LDA gives rhombohedral Mg4Se7O [R3, rhombohedral] (remark: doubtful: it includes the strain energy of another functional's geometry) an alloy formation enthalpy from the Pa-3 parent compounds MgO2 and MgSe2 of 39.03 meV atom⁻¹.